compound & case & method & remark & result \\
\hline
dissociation of adsorbed C2 into 2 C adatoms on Al/Ir-terminated IrAl(110) & - & RPBE//rev-vdW-DF2 & not checked against measurements & reaction energy at infinite separation of the adsorbed species 1.60 eV \\
the reaction Cu(Cp)* + H* → Cu* + CpH* on Cu(111) & - & rev-vdW-DF2 & this method puts whole depositions too far uphill & reaction energy at infinite separation of the adsorbed species 0.57 eV \\
bond scission of adsorbed SiHCl$_{3}$ that gives SiCl$_{3}$* and H* on rhodium (211) & - & r2SCAN+rVV10//rev-vdW-DF2 & not checked against measurements; the slab's lower magnetic state isn't used & reaction energy at infinite separation of the adsorbed species -2.04 eV \\
reaction cyclo[C(CHC)CHCHCHCH]* → CHCHCHC(CH)CHC* on Ru(0001) precovered with 3.9 O per nm² & 1.02 nm² cell & RPBE//rev-vdW-DF2 & not checked against measurements; the layer rearranges into a higher form than its reference, and a lower one may exist & reaction energy at infinite separation of the adsorbed species 0.71 eV \\
SiH$_{2}$F$_{2}$* → SiH$_{2}$F* + F* on the Si-terminated CoSi$_{2}$(111) surface & - & r2SCAN+rVV10//rev-vdW-DF2 & not checked against measurements & reaction energy at infinite separation of the adsorbed species -0.56 eV \\
reaction of AlI* with H* forming Al* and HI* on Al/Ni-terminated NiAl(110) & - & optB88-vdW//rev-vdW-DF2 & this method puts whole depositions too far uphill & reaction energy at infinite separation of the adsorbed species 2.01 eV \\
dissociation of adsorbed O$_{2}$ into 2 adsorbed O atoms on Ir(211) & - & optB88-vdW//rev-vdW-DF2 & not checked against measurements & reaction energy at infinite separation of the adsorbed species -2.71 eV \\
amorphous SiO$_{2}$ surface with an OH density of 4.1 nm⁻² & reaction Ru(tmm)(CO)3 → Ru(tmm)(CO)2* + CO (Ru(tmm)(CO)3 = tricarbonyl(trimethylenemethane)ruthenium) at a full inhibitor layer of CF3COOH (bound by CF3COOH + OH* → C2O2F3* + H2O; 3.4 per nm²), 1.45 nm² cell & r2SCAN+rVV10 & not checked against measurements; one patch of a glass that a learned potential made; the separated products may be too high; the slab has a lower form & E(separated products) − E(separated reactants) 1.63 eV \\
SiClN(CH$_{3}$)$_{2}$* → N(CH$_{3}$)$_{2}$* + SiCl* on Si-terminated TaSi$_{2}$(10-12) & - & r2SCAN+rVV10//rev-vdW-DF2 & not checked against measurements & reaction energy at infinite separation of the adsorbed species -0.26 eV \\
*Al(N(CH$_{3}$)$_{2}$)2 + *ScCl$_{3}$ → *Al(N(CH$_{3}$)$_{2}$)2Cl + *ScCl$_{2}$ step over the Al–Sc-terminated Al$_{3}$Sc (111) facet & - & optB88-vdW//rev-vdW-DF2 & this method puts whole depositions too far uphill & reaction energy at infinite separation of the adsorbed species 0.57 eV \\
SiF$_{2}$CH$_{3}$ dissociation into CH$_{3}$ and SiF$_{2}$ on the Si-terminated (011) surface of PtSi (lattice axes b < a < c) & - & rev-vdW-DF2 & not checked against measurements & reaction energy at infinite separation of the adsorbed species -0.27 eV \\
scission of BBB* into B2* and B* on the (100) face of the δ phase of Ni$_{2}$Si terminated by Ni (axes b < a < c) & - & rev-vdW-DF2 & not checked against measurements & reaction energy at infinite separation of the adsorbed species 0.53 eV \\
(2×1)-reconstructed Si$_{0.5}$Ge$_{0.5}$(100) surface with each dimer atom terminated by one hydrogen atom & etch step (*Ge)2(*SiH)GeH + Cl(g) → (*Ge)2(*SiH)Ge• + HCl(g) (Cl• taking H), 1.22 nm² cell & rev-vdW-DF2//r2SCAN+rVV10 & not checked against measurements; one random arrangement of the alloy; without the halogen atom's spin-orbit coupling & net energy change from isolated reactants to isolated products -1.49 eV; energy of reaction from infinitely separated reactants to surface-bound products prior to desorption -1.73 eV \\
Ta$_{2}$O$_{5}$ in non-crystalline form & reaction Ta-O + HF → Ta-F + H-O of one molecule with one Ta-O bond, at one 1.84 Å bond picked as typical, with the attacked Ta bonded to 6 O, and the leaving O to 2 Ta at an angle of 145° to the bond & r2SCAN on r2SCAN+rVV10 geometries & the same calculation in r2SCAN+rVV10 missed its lab check on reaction energies; a learned potential made the glass; other bonds change too; the search is unsure in glasses with a metal; the attacked bond doesn't fully break & energy of the product minus that of the free molecule plus the empty glass 0.15 eV \\
beta-Si$_{3}$N$_{4}$ (0001) with 6.0 OH and 6.0 NH groups per nm² & reaction O-H* + Hf(MeCp)2Me2 → O-Hf(MeCp)2Me* + CH4 (Hf(MeCp)2Me2 = dimethylbis(methylcyclopentadienyl)hafnium), 1.50 nm² cell & ωB97M-V//r2SCAN+rVV10 & not checked against measurements; the slab has a lower form & energy change of reaction from isolated reactants to adsorbed products -2.67 eV; E(separated products) − E(separated reactants) -2.49 eV; energy of the separated products relative to the separated reactants, with surface annealing -2.61 eV; by-product desorption energy 0.18 eV \\
CH$_{3}$CH$_{2}$C* → CH$_{3}$CHC* + H* on the Al-terminated Al$_{3}$Ti(110) surface & - & r2SCAN+rVV10//rev-vdW-DF2 & not checked against measurements & reaction energy at infinite separation of the adsorbed species 0.28 eV \\